Calculated properties

According to SevenNet-0 (machine-learned potential), orthorhombic TaRuO4 (Pmmm, No. 47) has an E_form of -1.92 eV atom⁻¹.
At the RPBE level, rhombohedral TaNbWCo9 (R3m, No. 160) shows a density of states within about 0.4 eV of the Fermi energy of 0.933 states/eV per atom.
At the HSE06 level, a sulfur-on-selenium substitution in cubic ordered HgTe0.75Se0.25 (P-43m, No. 215) (1/4 substitution) shows a theoretical width of the largest electronic gap close to E_F of 0.210 eV and a theoretical gap between the highest occupied and lowest unoccupied levels of 0.210 eV.
At the PBE level, the (10-10) surface of VMoN2 (P-3m1) (4.8 Å film) shows a density of states within about 0.2 eV of the Fermi energy of 0.532 states/eV per atom.
At the PBE level, Mg3CdHg2Zn2Te8 (C2) shows an E_form of -0.53 eV atom⁻¹.
According to PET-OMat-S+D3(BJ) (machine-learned potential), monoclinic Zr3SiGe2N8 (C2, No. 5) has a highest zone-center phonon frequency of the computed cell of 833.3 cm⁻¹.
According to TPSS, a sheet of hafnium diselenide has an IP of 5.53 eV.
According to MACE-MPA-0 (machine-learned potential), beta-quartz GeO2 (P6222) has an E_form of -1.74 eV atom⁻¹. As measured, GeO2 (quartz type, P3121) has a formation enthalpy of -131.7 kcal/mol.
According to PBE+D3(BJ), a neutral platinum self-interstitial in monoclinic Pt2Te3 (C2/m, No. 12) (30 atoms/cell) has a density of states within about 0.4 eV of the Fermi energy of 0.344 states/eV per atom.
At the PBEsol level, tetragonal LiCaMg2 (P4/mmm, No. 123) shows an elastic stiffness c33 of 41.90 GPa, an elastic stiffness c44 of 27.24 GPa, a Poisson's ratio ν_H in the Hill approximation of 0.215, a longitudinal sound speed in the polycrystalline material of 5.718 km/s, a transverse wave speed c_T in a polycrystalline solid of 3.446 km/s and a θ_D^el of 387.0 K.
At the PBE+U level, the (001) surface plane of titania-II (9.8 Å slab) shows an electron affinity of 4.11 eV. Experimentally, TiO2 (rutile, P42/mnm) has an electron affinity of 3.9 eV (approximate).
At the PBE level, a sheet of tantalum(IV) sulfide shows a work function Φ of 5.08 eV.
According to r2SCAN, a titanium-on-tantalum substitution in monoclinic Ta2VC3 (C2/m, No. 12) (1/10 substitution) has a density of states within about 0.4 eV of the Fermi energy of 0.393 states/eV per atom.
According to MACE-MPA-0 (machine-learned potential), a neutral N vacancy (site 3 of 6) in GaAlB4N6 (P3m1) (48-atom cell, from the pure elements) has a formation energy E_f of 4.82 eV.
At the PBEsol level, a neutral Ni-on-Rh antisite in Rh2Ni3Al10 (P4/mmm) (30-atom cell, from the pure elements) shows a formation energy E_f of 0.90 eV.
According to PET-MAD-S 1.6 (machine-learned potential), the (010) surface plane of orthorhombic InGa2P3 (Imm2, No. 44) (11.8 Å slab) has a γ_surf of 0.83 J m-2.
According to PBEsol, MgCdZnS3 (C2221) has a CBM effective mass of 0.19 m0.
According to LDA, monoclinic TiSnS4 (C2/m, No. 12) (remark: doubtful: it includes the strain energy of another functional's geometry) has an E_form of -0.91 eV atom⁻¹.
According to PBE, monoclinic HfZr4Nb2N7 (C2/m, No. 12) has a density of states within about 0.4 eV of the Fermi energy of 0.340 states/eV per atom.
At the PBE0@PBE level, the (010) surface plane of orthorhombic CdZn2Se3 (Imm2, No. 44) (12.5 Å slab) shows a theoretical lowest direct bandgap of 2.880 eV.
According to PBE, the (010) surface plane of orthorhombic HfVSi4 (Amm2, No. 38) (7.1 Å slab) (remark: doubtful: the gap is so narrow that the bands may be crossed or inverted) has a theoretical E_g of 0.02 eV.
At the PBE+D3(BJ) level, Se substituting for I in CdHgBr2I2 (P-4m2) (1 in 8) shows a net spin magnetic moment per cell of 1.001 Bohr magnetons and a maximum site-projected spin moment of 0.477 Bohr magnetons.
According to SevenNet-0 (machine-learned potential), the (100) surface plane of orthorhombic CoFe (Cmmm, No. 65) (8.3 Å slab) has a γ_surf of 2.70 J m-2.
At the PBEsol level, hexagonal CaMg9Co2 (P6/mmm, No. 191) shows a V/N of 22.0 Å³/atom.